Simulation summary

Task: estimate the GGA-PBEsol result for the point defect Y_Ti in B2 TiRu (1-in-16 replacement).
Answer: substitution energy 1.81 eV

Q: What does SOGGA give for the point defect Pb_Al (next to 6 Al, 2 Cu, 1 Mo and 3 W) in W3MoCu2Al10 [#123] (1-in-20 replacement)?
A: The density of states within about 0.4 eV of the Fermi level is 0.244 states/eV per atom.

Q: What does optB88-vdW give for the point defect V_Ge× (next to 1 C) in Ge7C [#215] (32-atom cell, C-rich growth conditions) (remark: doubtful: it includes the strain energy of another functional's geometry)?
A: The formation energy is 1.45 eV.

Q: What does AM05 give for the point defect As_i× in Ga3NPAs [#156] (supercell of 36 atoms)?
A: The computed widest gap near the Fermi level is 0.229 eV and the computed gap between filled and empty levels is 0.000 eV.

Q: What does HSE give for Rb2PdH4 (100) [#136] (14.5 Å thick film)?
A: The electron affinity is 1.12 eV.

Task: estimate the HSE result for K2CuAuCl2Br4 [I4/mmm].
Answer: volume 30.8 Å³/atom

Task: estimate the r²SCAN+rVV10 result for the (110) surface of VMnRuCo [F-43m] (6.2 Å film) (remark: doubtful).
Answer: surface energy 2.82 J/m2

Task: estimate the HSE result for the point defect Rb_Ag× in Cs3RbAg2P2 [#6] (32 atoms per supercell, pure elements as reference) (remark: doubtful: it includes the strain energy of another functional's geometry).
Answer: formation energy 1.79 eV